crystal; space group; system; method; remark; energy of formation [eV/atom]
AlHgInTe₄; No. 82; -; PBE+D3(BJ); doubtful: it includes the strain energy of another functional's geometry; -0.28
Br₃CsHf; No. 194; -; SevenNet-l3i5 (machine-learned potential); -; -1.43
ScHf4AlN2; P-6m2; -; GGA-PBEsol; -; -1.10
CuInO₈W₂; No. 3; -; GGA-PBEsol; -; -1.86
Ge2SnTiO6; P4/mmm; -; GGA-PBE; -; -1.49
Au5Cu; R32; -; PW91; -; 0.00
Ge₃Sn; No. 186; -; GGA-PBEsol; -; 0.06
Co₉Si₄Y; No. 140; -; GGA-PBE; -; -0.49
In2PSb; P3m1; P3m1 order with 38% unlike pairs; PET-OMat-S (machine-learned potential); -; -0.11
Cu₃NaOS; No. 160; -; MACE-MPA-0 (machine-learned potential); -; -0.55
CoCuIn; P3m1; -; RPBE; doubtful: it includes the strain energy of another functional's geometry; 0.28
SiSn; P-6m2; -; LDA; -; 0.13